Calculated properties

Compound	Symmetry	Theory	Result
BaZnGa$_3$	I$\bar{4}$m2	r²SCAN	barium electric field gradient (V$_{zz}$) 4.29 ×10²¹ V/m²; (V$_{xx}$ − V$_{yy}$)/V$_{zz}$ at the Ba site 0.00; Ba quadrupolar coupling magnitude 24.5 MHz; highest pure quadrupole resonance frequency of barium 12.2 MHz; zinc electric field gradient (V$_{zz}$) -3.97 ×10²¹ V/m²; (V$_{xx}$ − V$_{yy}$)/V$_{zz}$ at the Zn site 0.00
KScGe$_2$O$_6$	C2/c	r²SCAN	mean atomic volume 13.2 Å³/atom
V$_6$CoAs	Pm$\bar{3}$	r²SCAN	As 4p PDOS per atom integrated over occupied states 3.8; arsenic 4p band centre (filled states only, Fermi level at zero) -5.09 eV
Ta3V3B4	Amm2	r²SCAN	partial DOS of Ta 5d states at E$_F$ per eV and Ta atom 0.25; partial DOS of V 3d states at E$_F$ per eV and V atom 0.58; partial DOS of B 2p states at E$_F$ per eV and B atom 0.067
PbTcO$_4$I	C2/m	r²SCAN+rVV10	E$_{hull}$ 44 meV per atom; E$_{coh}$ per atom 4.55 eV per atom; mass density 5.22 g/cc; heat of formation with spin-orbit effects included -1.281 eV per atom
LaCu$_2$Zn	R$\bar{3}$m	r²SCAN	closest Cu–Zn contact distance 2.51 Å; closest La–Cu contact distance 2.88 Å
Cr$_3$GeN	P$\bar{4}$2$_1$m	r²SCAN	CIE L* 74; a* coordinate in CIELAB color space 1; CIELAB yellow-blue coordinate b* 3; CIE 1976 a,b chroma 3
Cu2AlSe2S	Cc	r²SCAN	sulfur 3p band centre (filled states only, Fermi level at zero) -3.84 eV